r2SCAN+D4 gives GaAl$_{4}$As$_{5}$ [No. 8] (remark: doubtful: it includes the strain energy of another functional's geometry) a ΔE$_{f}$ of -0.58 eV atom⁻¹. LDA predicts that Ta$_{2}$NbCN$_{2}$ [No. 38] has a ΔE$_{f}$ of -1.15 eV atom⁻¹.